First-principles data

crystal; system; method; remark; result
clean Si(100)-p(2×2) surface with asymmetric dimers; "O atom (in CHO2; bonded to C) of reacted HCOOH (split into CHO2 (on Si) and H (on Si)), surface coverage 0.85 nm⁻²"; r2SCAN ΔSCF on r2SCAN+rVV10 geometries; "other products may be lower; less sure, as electrons probably drifted into a level that the hole pulls down"; core-level O 1s binding energy (from the vacuum level of the adsorbate-free surface, calibrated to one measured line) 536.89 eV
bare Ru(0001); O atom (bonded to C, and to 3 Ru of the surface) of intact adsorbed acetone, coverage 0.99 per nm²; PBEsol ΔSCF on r2SCAN+rVV10 geometries; -; core-level O 1s binding energy (from the Fermi level, calibrated to one measured line) 531.79 eV
amorphous Al2O3 with 7.2 OH per nm²; "O atom (in CH3O3S; bonded to S, and to Al of the surface) of reacted MeSO3H (split into CH3O3S (on Al) and H (on O)), coverage 0.90 per nm²"; r2SCAN ΔSCF on r2SCAN+rVV10 geometries; "its lab check passed, but had no case like this; one small patch, and a learned potential made the glass; the surface is metastable, as it has a lower form; other products may be lower"; "core-level O 1s binding energy (from the vacuum level of the adsorbate-free surface, calibrated to one measured line) 537.75 eV; core-level O 1s binding-energy shift (relative to the substrate's own line) 1.72 eV; initial-state part of the O 1s shift (relative to the substrate's own line) 1.22 eV; final-state (screening) part of the O 1s shift (relative to the substrate's own line) 0.50 eV"
GaAs(110) (clean surface); "O atom (bonded to H and C; donating an H bond to O) of intact adsorbed acetylacetone (enol), surface coverage 0.74 nm⁻²"; HSE06 ΔSCF on r2SCAN+rVV10 geometries; "its lab check passed, but had no case like this; less sure, as electrons probably drifted into a level that the hole pulls down"; core-level O 1s binding energy (from the vacuum level of the adsorbate-free surface, calibrated to one measured line) 538.77 eV
monoclinic HfO2(010) between TiN(001) electrodes; "O atom (bonded to 1 Hf at 1.94 Å, 1 Ti at 2.00 Å and 1 Y at 2.10 Å; bonded to the added Y; 1.9 Å into the monoclinic HfO2(010) from the electrode's outer plane) at Y on Hf's site (2.8 Å into the monoclinic HfO2(010) from the electrode's outer plane) in a stack"; r2SCAN ΔSCF; "atoms' shifts narrowly missed their lab check; one small model of the interface; the stack has a lower, rebuilt form; the oxide's binding energies are probably too high"; core-level O 1s binding energy (from the Fermi level, calibrated to one measured line) 530.44 eV
hydroxylated monoclinic HfO2(-111), with 2.3 terminal OH and 2.3 bridging OH per nm²; "surface O atom (bonded to 2 H and Hf; donating an H bond to Cl; 0.2 Å above the adsorbate-free surface's top heavy atom) beside reacted Si2Cl6 (split into Cl5Si2 (on Hf and O) and Cl (on Hf)), coverage 0.76 per nm²"; HSE06 ΔSCF on r2SCAN+rVV10 geometries; "its lab check passed, but had no case like this; other products may be lower"; "core-level O 1s binding energy (from the vacuum level of the adsorbate-free surface, calibrated to one measured line) 539.16 eV; core-level O 1s binding-energy shift (relative to the substrate's own line) 3.96 eV"
hydroxylated α-cristobalite SiO2(101) (single silanols, 4.9 OH/nm²); "surface O atom (bonded to Si, and to Si of the adsorbate; 0.1 Å above the adsorbate-free surface's top heavy atom) beside the adsorbed product of the step O-SiMe2(NMe2)* + iPrOH → O-SiMe2(OiPr)* + HNMe2 (earlier: SiMe2(NMe2)2 binds at O-H and loses NMe2 as HNMe2), surface coverage 0.61 nm⁻²"; r2SCAN ΔSCF on r2SCAN+rVV10 geometries; "its lab check passed, but had no case like this; the product may have lower forms"; "core-level O 1s binding energy (from the vacuum level of the adsorbate-free surface, calibrated to one measured line) 537.87 eV; core-level O 1s binding-energy shift (relative to the substrate's own line) -0.10 eV; initial-state part of the O 1s shift (relative to the substrate's own line) -0.09 eV; final-state (screening) part of the O 1s shift (relative to the substrate's own line) -0.01 eV"
bare Mo(110); "O atom (in CO; bonded to C, and to 2 Mo of the surface; one of 2 alike) of the adsorbed product of the step Co(C5H5)(CO)* → Co(C5H5)* + CO* (earlier: CoCp(CO)2 dissociates at its bond to CO), coverage 0.89 per nm²"; RPBE ΔSCF on r2SCAN+rVV10 geometries; "its lab check passed, but had no case like this; the product may have lower forms"; core-level O 1s binding energy (from the Fermi level, calibrated to one measured line) 531.62 eV
Ir(111) slab with a p(2×2) array of O adatoms in threefold fcc positions (¼ monolayer); "surface O atom (bonded to 3 Ir, and to Al of the adsorbate; 0.1 Å above the adsorbate-free surface's top heavy atom) beside intact adsorbed AlMe2(OiPr), surface coverage 0.98 nm⁻²"; RPBE ΔSCF on r2SCAN+rVV10 geometries; "its lab check passed, but had no case like this; at best metastable, as a reacted form is lower"; core-level O 1s binding energy (from the Fermi level, calibrated to one measured line) 530.57 eV
hydroxylated (-111) surface of monoclinic ZrO2 with 4.5 bridging OH groups per nm²; "O atom (in C2H3O2; bonded to C, and to Zr of the surface) of reacted acetic acid (split into C2H3O2 (on Zr) and H (on O)), surface coverage 0.75 nm⁻²"; PBEsol ΔSCF on r2SCAN+rVV10 geometries; "its lab check passed, but had no case like this; other products may be lower"; "core-level O 1s binding energy (from the vacuum level of the adsorbate-free surface, calibrated to one measured line) 536.47 eV; core-level O 1s binding-energy shift (relative to the substrate's own line) 1.65 eV"
a-InGaZnO4 (6.9 OH/nm²); "surface O atom (bonded to 2 Zn, and to Zr of the adsorbate; 0.2 Å below the adsorbate-free surface's top heavy atom) beside the adsorbed product of the step O-ZrCl3* + H2O → O-ZrCl2(OH)* + HCl (earlier: ZrCl4 binds at O-H and loses Cl as HCl), surface coverage 0.86 nm⁻²"; HSE06 ΔSCF on r2SCAN+rVV10 geometries; "its lab check passed, but had no case like this; one small patch, and a learned potential made the glass; the surface is metastable, as it has a lower form; the product may have lower forms"; "core-level O 1s binding energy (from the vacuum level of the adsorbate-free surface, calibrated to one measured line) 534.85 eV; core-level O 1s binding-energy shift (relative to the substrate's own line) 0.32 eV"
Si0.5Ge0.5(100)-(2×1), with one H on each dimer atom; O atom (bonded to 2 Si of the surface) of reacted N2O (split into N2 (with no bond to the surface) and O (on Si)), coverage 0.82 per nm²; HSE06 ΔSCF on r2SCAN+rVV10 geometries; "one random arrangement of the alloy; other products may be lower"; core-level O 1s binding energy (from the vacuum level of the adsorbate-free surface, calibrated to one measured line) 535.75 eV
NiAl(110) (clean surface); O atom (bonded to N, and to Al of the surface) of intact adsorbed N2O, surface coverage 1.08 nm⁻²; RPBE ΔSCF on r2SCAN+rVV10 geometries; "its lab check passed, but had no case like this; at best metastable, as a reacted form is lower"; core-level O 1s binding energy (from the Fermi level, calibrated to one measured line) 530.56 eV
gaseous ozone (O3); "O atom (bonded to O; one of 2 alike), isolated molecular species"; HSE06 ΔSCF on r2SCAN+rVV10 geometries; -; "core-level O 1s binding energy (from the vacuum level, calibrated to one measured line) 541.75 eV; core-level O 1s binding-energy shift (relative to O bonded to 2 H in gaseous H2O) 1.85 eV"
Hf0.5Zr0.5O2/SiO2/(001) Si heterostructure; mean line of the regular O atoms inside the amorphous SiO2 on the channel's lower face in a stack; PBEsol ΔSCF on HSE06 geometries; "one small model of the interface; includes this model's interface dipole"; core-level O 1s binding energy (from the valence band maximum of Si, calibrated to one measured line) 532.43 eV